{"compound": "SnSTe", "space_group": "P2₁/m", "system": "under biaxial strain of +1% in the (010) plane", "method": "PBE+D3(BJ)", "longest Sn bond length in the first coordination shell [Å]": 2.982, "lattice strain perpendicular to the (010) planes [%]": -0.857}
{"compound": "PdAuSn8", "space_group": "C222", "system": "-2% biaxial strain in the (001) plane", "method": "PBE", "longest Sn bond length in the first coordination shell [Å]": 3.072, "lattice strain perpendicular to the (001) planes [%]": 1.575}
{"compound": "SnCSi₂O₈", "space_group": "C2", "system": "under biaxial strain of +1.5% in the (010) plane", "method": "PBE", "longest Sn bond length in the first coordination shell [Å]": 1.994, "lattice strain perpendicular to the (010) planes [%]": -0.760}
{"compound": "Sn₄SiGe₅", "space_group": "Imm2", "system": "under biaxial strain of +3% in the (001) plane", "method": "r2SCAN", "longest Sn bond length in the first coordination shell [Å]": 2.797, "lattice strain perpendicular to the (001) planes [%]": -2.474}
{"compound": "SnSi5C6", "space_group": "C2", "system": "at 5 GPa", "method": "r2SCAN", "longest Sn bond length in the first coordination shell [Å]": 2.114, "dilatation ΔV/V [%]": -2.261}
{"compound": "SnSi₃CGe₃", "space_group": "Cm", "system": "uniaxially strained by -0.75% along [010]", "method": "PBE", "longest Sn bond length in the first coordination shell [Å]": 2.263, "average strain perpendicular to the loading direction [%]": 0.234}
{"compound": "tin antimonide", "space_group": "Pmna", "system": "under biaxial strain of -2% in the (001) plane", "method": "PBEsol", "longest Sn bond length in the first coordination shell [Å]": 3.198, "lattice strain perpendicular to the (001) planes [%]": 2.149}
{"compound": "Sn₄Ge₃", "space_group": "C2/m", "system": "under biaxial strain of -1.2% in the (010) plane", "method": "PBE", "longest Sn bond length in the first coordination shell [Å]": 3.763, "lattice strain perpendicular to the (010) planes [%]": 1.627}